Calculated properties

r2SCAN+rVV10 run on NbC(100)/single-layer WSe2 junction finished: unrelaxed work of adhesion = 0.536 J/m2, monolayer–substrate separation = 3.178 Å, contact work function = 3.715 eV, VL shift on addition of the two-dimensional layer = 0.143 eV
r2SCAN+rVV10 run on Al(100)/single-layer GeSe junction finished: unrelaxed work of adhesion = 0.688 J/m2, monolayer–substrate separation = 2.80 Å, contact work function = 4.412 eV, VL shift on addition of the two-dimensional layer = -0.090 eV